Computed values

* OH-decorated Si dangling bond with three Si back-bonds near the Al2O3/Si(001) interface, depth 0.6 Å in the Si, lower (001) face against Al2O3, interface 2: r2SCAN meta-GGA (remark: one site in one model; its depth differs with its charge; this method missed its lab check) O-H bond length (charge state 0) 0.972 Å, harmonic O-H stretch wavenumber (charge state 0) 3632 cm-1, anharmonic O-H stretch wavenumber (charge state 0) 3428 cm-1, harmonic O-D stretch wavenumber (charge state 0) 2644 cm-1, anharmonic O-D stretch wavenumber (charge state 0) 2536 cm-1
* N on O's site with added H near the interface of amorphous Al2O3 on bixbyite In2O3(001), 2.5 Å into the bixbyite In2O3 from interface 1: r2SCAN meta-GGA (remark: one site in one model; the passivant doesn't stay bonded at the defect; its depth differs with its charge; this method missed its lab check) O-H bond length (charge state +5) 0.974 Å, harmonic O-H stretch wavenumber (charge state +5) 3560 cm-1, anharmonic O-H stretch wavenumber (charge state +5) 3348 cm-1, harmonic O-D stretch wavenumber (charge state +5) 2592 cm-1, anharmonic O-D stretch wavenumber (charge state +5) 2479 cm-1